First-principles data

* In2AlNAs2 (P3m1): PBEsol density of states within about 0.2 eV of the Fermi level 0.122 states/eV per atom, shear modulus (Hill average) 29.63 GPa, Young's modulus (Hill average) 78.46 GPa, elastic constant C11 115.1 GPa, elastic constant C12 53.65 GPa, elastic constant C13 47.28 GPa
* Y3PTe2, (10-10) film, about 11 Å thick (on the ordered crystal's own axes), with Se for the outermost Te: HSE06 density of states within about 0.2 eV of the Fermi level 0.437 states/eV per atom
* (001)-oriented SnPd<sub>6</sub>Mg<sub>5</sub> surface (P2/m), t<sub>film</sub> = 13.2 Å: HSE06 density of states within about 0.2 eV of the Fermi level 0.312 states/eV per atom
* (110)-oriented GaRu<sub>2</sub>W surface (P4/mmm), t<sub>film</sub> = 4.2 Å: optB88-vdW density of states within about 0.2 eV of the Fermi level 0.777 states/eV per atom
* AlB<sub>2</sub>, film with its surfaces parallel to the (11-20) planes, about 8 Å thick, with scandium in place of the outermost aluminum: MS-PBEl density of states within about 0.2 eV of the Fermi level 0.227 states/eV per atom
* NiSc, film with its surfaces parallel to the (110) planes, about 9 Å thick, with platinum in place of the outermost nickel: r2SCAN density of states within about 0.2 eV of the Fermi level 0.602 states/eV per atom
* (11-20)-oriented Al<sub>4</sub>PtCo<sub>2</sub>Ru surface (R-3m), t<sub>film</sub> = 8.3 Å: r2SCAN (remark: doubtful) density of states within about 0.2 eV of the Fermi level 0.510 states/eV per atom
* PdCu5 (Cmmm): PBEsol density of states within about 0.2 eV of the Fermi level 0.311 states/eV per atom
* Y2PtTe, (11-20) film, about 12 Å thick (on the ordered crystal's own axes), with Ir for the outermost Pt: MS-B86bl (remark: doubtful: the average over energy may be far from the value at the Fermi level itself, and can even change the other way) density of states within about 0.2 eV of the Fermi level 0.395 states/eV per atom
* RhPt8Pd2 (C2/m), (100) surface, 6.8 Å film: r2SCAN density of states within about 0.2 eV of the Fermi level 1.569 states/eV per atom
* CoPt5 (Cmmm), (010) surface, 17.4 Å film: PBEsol density of states within about 0.2 eV of the Fermi level 1.359 states/eV per atom, spin polarisation near the Fermi level -26.57 %, largest spin moment on one atom 2.085 μB
* La2Mo2C3 (C2/m): r2SCAN density of states within about 0.2 eV of the Fermi level 0.387 states/eV per atom
* HfTe, (11-20) film, about 7 Å thick, with S for the outermost Te: PBEsol density of states within about 0.2 eV of the Fermi level 0.518 states/eV per atom
* NbTa<sub>6</sub>, film with its surfaces parallel to the (100) planes, thickness ≈ 10 Å, indexed as {210} in the underlying cubic cell, Zr substituted for the outermost Ta: PBEsol density of states within about 0.2 eV of the Fermi level 1.327 states/eV per atom
* NiPd<sub>5</sub> (P4/mmm): BEEF-vdW density of states within about 0.2 eV of the Fermi level 1.547 states/eV per atom, spin polarisation near the Fermi level -47.45 %, largest spin moment on one atom 0.912 μB
* (010)-oriented Sn<sub>2</sub>Al<sub>2</sub>GaRhSc<sub>3</sub> surface (Amm2), t<sub>film</sub> = 6.0 Å: PBEsol (remark: doubtful) density of states within about 0.2 eV of the Fermi level 0.652 states/eV per atom
* (010)-oriented In<sub>5</sub>Rh<sub>2</sub>Ba surface (Immm), t<sub>film</sub> = 19.5 Å: r²SCAN+SOC density of states within about 0.2 eV of the Fermi level 0.509 states/eV per atom
* Ta3Ag2 (I4/mmm): HISS density of states within about 0.2 eV of the Fermi level 0.441 states/eV per atom
* (110)-oriented ZnRhScMg surface (F-43m), t<sub>film</sub> = 6.8 Å: LDA density of states within about 0.2 eV of the Fermi level 0.775 states/eV per atom
* Y4PdCu2Zn (R-3m): r2SCAN density of states within about 0.2 eV of the Fermi level 0.553 states/eV per atom
* Sc5Co4Sn (P4/mmm), (110) surface, 4.3 Å film: PBEsol density of states within about 0.2 eV of the Fermi level 1.027 states/eV per atom, spin polarisation near the Fermi level -15.58 %
* CrRh2 (P63/mmc), (0001) surface, 6.4 Å film: HSE06 density of states within about 0.2 eV of the Fermi level 0.519 states/eV per atom
* ordered Ge<sub>0.4</sub>Si<sub>0.6</sub>C (Imm2): r²SCAN+rVV10 density of states within about 0.2 eV of the Fermi level 0.130 states/eV per atom
* (001)-oriented triclinic IrTe<sub>2</sub> surface (P-1), t<sub>film</sub> = 8.5 Å: r2SCAN density of states within about 0.2 eV of the Fermi level 0.676 states/eV per atom